First-principles data

MS0 predicts that HfZrMoO6 (space group Cm) has a net moment of 0.22 μB per atom.